RPBE on rescaled r2SCAN geometries run on OsSi [Pm-3m], free-standing 0.94 nm diameter [100] nanowire, 16-atom Os8Si8 repeat unit, axial transport at 300 K (remark: not checked against measurements; functionals differ widely on its moments; its moments gain little, and may vanish with more k-points) finished: G_ball (ΔE_F = -0.2 eV) = 8.51 G₀, G_ball (ΔE_F = -0.1 eV) = 8.60 G₀, G_ball (ΔE_F = +0.1 eV) = 8.90 G₀, G_ball (ΔE_F = +0.2 eV) = 9.65 G₀
RPBE on rescaled r2SCAN geometries run on AuAl2 [Fm-3m], free-standing 0.59 nm diameter [100] nanowire, 9-atom Al6Au3 repeat unit, axial transport at 300 K (remark: not checked against measurements; partly reconstructed from the ideal cut; run without spin, though it may be magnetic) finished: G_ball (ΔE_F = -0.2 eV) = 1.18 G₀, G_ball (ΔE_F = -0.1 eV) = 1.61 G₀, G_ball (ΔE_F = +0.1 eV) = 2.03 G₀, G_ball (ΔE_F = +0.2 eV) = 1.83 G₀
PBEsol + non-self-consistent spin-orbit coupling on rescaled r2SCAN geometries run on Re [P63/mmc], free-standing 0.56 nm diameter [10-10] nanowire, longitudinal transport at 300 K, 8 atoms per period (remark: not checked against measurements) finished: G_ball = 3.78 G₀, G_ballistic/A = 1.20 ×10¹⁵ S/m², ballistic conductance per unit area normalised by its bulk value = 1.23, (σ/τ)/(σ/τ)_bulk at equal constant τ = 0.701
r²SCAN run on Mo3Si [Pm-3n], free-standing 0.87 nm diameter [110] nanowire, 28-atom Mo21Si7 repeat unit, axial transport at 300 K (remark: not checked against measurements) finished: G_ball = 2.61 G₀, G_ballistic/A = 0.341 ×10¹⁵ S/m², ballistic conductance per unit area normalised by its bulk value = 0.437, (σ/τ)/(σ/τ)_bulk at equal constant τ = 0.214
PBEsol + non-self-consistent spin-orbit coupling on rescaled r2SCAN geometries run on TaC [Fm-3m], free-standing 0.44 nm diameter [100] nanowire, 6-atom Ta3C3 repeat unit, axial transport at 300 K (remark: not checked against measurements; very sensitive to the Fermi level) finished: G_ball = 1.16 G₀, G_ballistic/A = 0.607 ×10¹⁵ S/m², ballistic conductance per unit area normalised by its bulk value = 0.640, (σ/τ)/(σ/τ)_bulk at equal constant τ = 0.516
r²SCAN run on Nb3Al [Pm-3n], free-standing 0.58 nm diameter [110] nanowire, 11-atom Al3Nb8 repeat unit, axial transport at 300 K (remark: not checked against measurements; partly reconstructed from the ideal cut; magnetic here, unlike the bulk, perhaps spuriously; functionals differ widely on its moments; gapped, so only thermal carriers conduct and the value is very unsure) finished: G_ball = 0.102 G₀, G_ballistic/A = 0.0299 ×10¹⁵ S/m², ballistic conductance per unit area normalised by its bulk value = 0.0299, (σ/τ)/(σ/τ)_bulk at equal constant τ = 0.0146